* Al3SiCP2N [Pm]: r²SCAN harmonic average of the effective mass of holes over crystal directions 0.415 mₑ
* CdCaC₂O₆ [R3̄]: MS1 harmonic average of the effective mass of holes over crystal directions 2.100 mₑ
* Al₆N₅As [R3]: PBEsol harmonic average of the effective mass of holes over crystal directions 0.781 mₑ
* CrBaO₄ [I4₁/a], -1.5% uniaxial strain along [100], other dimensions held: PBEsol (remark: doubtful) harmonic average of the effective mass of holes over crystal directions 2.192 mₑ
* C₂H₆Zn [P2₁/c]: r²SCAN+D4 (remark: doubtful) harmonic average of the effective mass of holes over crystal directions 2.538 mₑ
* ordered Hg₀.₅Zn₀.₅S₀.₅Se₀.₅ [P6₃mc]: vdW-DF-C09 harmonic average of the effective mass of holes over crystal directions 0.107 mₑ
* Al₄ZnAs₄S [R3m], -2.4% biaxial strain in the (0001) plane: PBEsol harmonic average of the effective mass of holes over crystal directions 0.303 mₑ, energy relative to the unstrained structure 12.87 meV per atom, average in-plane normal stress (+ tensile, − compressive) -3.994 GPa
* CO2 [Pnma]: rVV10 harmonic average of the effective mass of holes over crystal directions 3.663 mₑ
* Ga₂BaSe₂Te₂ [Cccm]: SCAN+rVV10 harmonic average of the effective mass of holes over crystal directions 0.652 mₑ
* C₂₂H₁₀Cl₄N₂ [P1̄], at 1 GPa: r²SCAN+rVV10 (remark: doubtful) harmonic average of the effective mass of holes over crystal directions 1.953 mₑ
* ZrSHCl [R3m]: rVV10 harmonic average of the effective mass of holes over crystal directions 0.907 mₑ, shear modulus (VRH average) 25.97 GPa, E_VRH 65.72 GPa, elastic tensor component C11 164.8 GPa, elastic tensor component C12 49.38 GPa
* AlZn₂NSe₂ [Cmc2₁]: r²SCAN harmonic average of the effective mass of holes over crystal directions 0.471 mₑ